{"compound": "bare Al(111)", "system": "ordered monolayer of the sulfonic acid C8H18O3S (R-SO3H → RSO3* + ½ H2, R = octyl), 3.63 molecules per nm², 1 per cell", "method": "optB88-vdW on rev-vdW-DF2 geometries", "remark": "not checked against measurements; a thicker slab binds a little more weakly", "reaction energy per molecule (from the uncoated surface and the gas, negative if favourable) [eV]": -3.16}
{"compound": "Ta2C", "space_group": "P-3m1", "system": "Sb migration by the vacancy mechanism, on Ta's site, paired with a vacancy of Ta", "method": "PBEsol on r²SCAN geometries", "remark": "the same calculation in r2SCAN missed its lab check", "activation energy of diffusion at a fixed vacancy concentration [eV]": 3.12}
{"compound": "OH-modified Si(111) with one Si–OH bond at every surface Si atom", "system": "band of the rock of CH3 bonded to Si (the highest in wavenumber of 3 such; 3 modes per cell) at the reacting site after the step O-H* + SiMe3(NMe2) → O-SiMe3* + HNMe2, 1.2 nm² surface cell", "method": "r²SCAN+rVV10", "remark": "an idealized termination; the product may have lower forms", "harmonic wavenumber of the band's lowest mode [cm-1]": 848, "harmonic wavenumber of the band's highest mode [cm-1]": 869, "harmonic wavenumber (as seen by a field normal to the surface) [cm-1]": 867, "harmonic wavenumber (as seen by a field parallel to the surface) [cm-1]": 856}
{"compound": "Al(CH3)2Cl* on Al3Ta(110) (Al-terminated) with 17.9 Ta per nm² pre-adsorbed", "system": "supercell area of 1.4 nm²", "method": "r²SCAN+rVV10//rev-vdW-DF2", "remark": "the same calculation in rev-vdW-DF2 missed its lab check on clean surfaces; a bond is so stretched that an adsorbate may be little more than its pieces; an adsorbed state may be short-lived; it may split as it lands", "adsorption energy (negative if bound) [eV]": -4.19, "change in adsorption energy from the clean surface (positive if weaker) [eV]": -2.50}
{"compound": "α-cristobalite SiO2(101) with a single-silanol density of 4.9 nm⁻²", "system": "reaction O-Ta(NMe2)4* + N2H4 → O-Ta(NMe2)3(NHNH2)* + HNMe2 (co-reactant's ligand exchange; following O-H* + Ta(NMe2)5 → O-Ta(NMe2)4* + HNMe2; the grafted Ta is bonded to one O of the surface), cell area 1.63 nm²", "method": "rev-vdW-DF2//r²SCAN+rVV10", "remark": "r2SCAN+rVV10 missed its lab check on barriers; a barrierless path may exist; a higher saddle may lie on the way; the saddle covers only a later part of the step; the saddle covers only part of the step", "reverse barrier (from the adsorbed products) [eV]": 0.06}
{"compound": "clean cobalt (0001) surface", "system": "ordered monolayer of the alkyne C8H6 (R-C≡CH → RCC* + ½ H2, R = phenyl), coverage 4.76 molecules nm⁻², 2 per surface cell", "method": "BEEF-vdW on rev-vdW-DF2 geometries", "remark": "not checked against measurements; uncertain by about 0.2 μB", "change in the ferromagnetic slab's spin moment on coating [μB per molecule]": -1.5}
{"compound": "single C atom inserted into amorphous Ti35Al15N50", "system": "in one cell, at the highest saddle of the easiest endless path, with nearby atoms N 1.41, N 1.41, Ti 2.08, Ti 2.24, Ti 2.51 Å away, without zero-point energy", "method": "PBEsol on rescaled r²SCAN geometries", "remark": "not checked against measurements; the glass itself settled at a saddle, which makes this unsure; for H in metallic glasses such barriers are mostly above the measured ones; a learned potential made the glass", "activation energy of permeation (per atom, from diamond) [eV]": 2.45}
{"compound": "clean (10-10) surface of InN", "system": "reaction N2H4(g) → N2H3* + H* (dissociative adsorption; N2H3 goes to the In atom and H to the N atom) at two top atoms that face each other across a trough (bare In and bare N), 1.61 nm² supercell", "method": "r²SCAN+rVV10", "remark": "not checked against measurements", "adsorption energy before reaction (negative if bound) [eV]": -1.92, "reaction energy (from the separated reactants to the product) [eV]": -2.45}
{"compound": "Al on Si's site near the interface of SiO2 on the polar faces of Al0.25Ga0.75N", "system": "3.8 Å into the amorphous SiO2 from interface 2, the N face, (000-1), of Al0.25Ga0.75N against SiO2, at a site bonded to 4 O", "method": "DFT-r2SCAN", "remark": "one site in one model; shallow levels aren't counted", "stable charge across the gap of Al0.25Ga0.75N [e]": -1}
{"compound": "rearranged form of bare β-Si3N4(0001)", "system": "one impact of a neutral 50 eV Ar atom, incident at 75° from the normal, on a line that passes 0.98 Å from N at the top and 1.38 Å from Si 0.6 Å below the top, slab at 0 K, depths below the host's highest atom, negative above it", "method": "r²SCAN molecular dynamics", "remark": "one trajectory, not a mean", "depth of the projectile (at 0.8 fs) [Å]": -3.21, "depth of the projectile (at 5 fs) [Å]": -3.04, "depth of the projectile (at 9.2 fs) [Å]": -2.87, "depth of the projectile (at 13.4 fs) [Å]": -2.71, "depth of the projectile (at 17.6 fs) [Å]": -2.54, "depth of the projectile (at 21.8 fs) [Å]": -2.38}
{"compound": "unsupported (100) nanosheet comprising 6 cationic layers of orthorhombic Pca21-HfO2", "system": "polar axis [001], NH occupying surface O sites at a coverage of 1 per 25 Å² on each face", "method": "one-shot HSE06 on r²SCAN+rVV10 orbitals and geometries", "remark": "not checked against measurements; the bare film is only metastable", "energy change from the bare film (per O replaced by NH, taking up NH3 and giving off H2O, negative if favorable) [eV]": 0.984}
{"compound": "amorphous In-Ga-Zn-O (In:Ga:Zn = 1:4:1)", "system": "Ga atom (with a share of the trapped electrons; neighbours O at 1.87, 1.94 and 1.95 Å; nearest metal Ga at 2.46 Å; 1.35 Å from the defect) at an O vacancy (charge 0; the missing O was bonded to 3 Ga; nearest metals Ga at 1.4 Å, Ga at 1.7 Å, Ga at 2.0 Å, Ga at 3.3 Å and Ga at 3.7 Å)", "method": "DFT-r2SCAN", "remark": "not checked against measurements; a learned potential made the glass; includes a lasting rearrangement of the glass; with the core hole its sign may differ", "initial-state Ga 1s binding-energy shift (relative to its element's mean in the defect-free film) [eV]": 0.30, "initial-state Ga 1s binding-energy shift (relative to the same atom without the defect) [eV]": 0.41}
{"compound": "wurtzite AlN", "space_group": "P63mc", "system": "Mg on Al's site next to interstitial H, charge +1, spin 1/2, about Cs symmetry, nucleus: Al with 4 N at 1.87 to 1.91 Å, 1.91 Å from the atom with the most spin, mean of 2 alike", "method": "DD-PBE0 on HSE06 geometries", "remark": "the isotropic part lacks core polarization", "isotropic ²⁷Al hyperfine coupling a [MHz]": -24.9, "axial ²⁷Al hyperfine coupling b (A∥ = a + 2b) [MHz]": 0.90}
{"compound": "the reaction Al(CH3CH(CH2)CH3)(Cp)* → Al(CH3CH(CH2)CH3)* + (Cp)* on Al/Cu-terminated η2-CuAl(001) (axes b < c < a)", "method": "r²SCAN+rVV10//rev-vdW-DF2", "remark": "the same calculation in rev-vdW-DF2 missed its lab check", "activation barrier from the adsorbed reactant [eV]": 0.25}
{"compound": "beta-Ga2O3", "space_group": "C2/m", "system": "lithium–hydrogen complex (Li_Ga–H_i), Ga site, CN = 4 (O), d_avg = 1.84 Å, M = 1 μB (q = 0), 0 μB (q = -1)", "method": "r²SCAN + one-dimensional multiphonon theory with HSE06 coupling", "remark": "the host also self-traps holes; from an extrapolated curve; near or past the s-wave limit, so it only shows fast capture; such values missed their lab check badly, and real capture can be far faster", "direct multiphonon capture cross-section at 300 K (hole capture at charge -1) [cm²]": 1.7e-13}
{"compound": "reaction GeH2(GeH3)-GeH3 + OH⁻ (Ge-Ge cleavage, aqueous, Ge cluster model)", "system": "no added explicit water, 1 mol L⁻¹ etchant, associative reaction path", "method": "r²SCAN-D4/SMD//B3LYP-D4", "remark": "this method missed its lab check; with so few waters the barrier may be far off; ωB97M-V's barriers for Ge and SiGe are far above those from measured etch rates", "Gibbs energy barrier at 25 °C (largest rise from the reactants or any minimum reached first) [kJ/mol]": 57.2, "log10 of the Eyring rate per bond in s⁻¹ (25 °C, 1 mol/L of etchant)": 2.8}